First-principles data

1. RhCo$_{8}$(100) surface (space group I4/mmm), film thickness 11.2 Å: HSE06 density of states within about 0.2 eV of the Fermi energy 0.295 states/eV per atom, spin polarisation in the vicinity of the Fermi level -35.13 %, largest atomic spin magnetic moment 2.166 Bohr magnetons
2. TbRu2P2 (space group I4/mmm): HSE06 density of states within about 0.2 eV of the Fermi energy 0.274 states/eV per atom, spin polarisation in the vicinity of the Fermi level 1.88 %, largest atomic spin magnetic moment 6.062 Bohr magnetons
3. Sr$_{2}$PdIn$_{2}$(001) surface (space group C2/m), film thickness 11.0 Å: r2SCAN+SOC (remark: doubtful) density of states within about 0.2 eV of the Fermi energy 0.690 states/eV per atom
4. VPd, (001)-oriented slab, approximately 12 Å thick: LDA density of states within about 0.2 eV of the Fermi energy 1.250 states/eV per atom
5. Ta$_{3}$Pd(100) surface (space group Cmmm), film thickness 5.2 Å: PBEsol density of states within about 0.2 eV of the Fermi energy 1.132 states/eV per atom
6. RhAg$_{3}$Zn$_{4}$(110) surface (space group P4/mmm), film thickness 4.3 Å: r2SCAN+D3(BJ)-ATM (remark: doubtful) density of states within about 0.2 eV of the Fermi energy 0.313 states/eV per atom
7. ordered Zr$_{0.5}$Ti$_{1.5}$VC$_{3}$(100) surface (space group C2/m), film thickness 13.7 Å: HSE06 density of states within about 0.2 eV of the Fermi energy 0.247 states/eV per atom
8. Hf3Zn2In (space group P4/mmm), (101) surface, 11.7 Å film: r²SCAN density of states within about 0.2 eV of the Fermi energy 0.993 states/eV per atom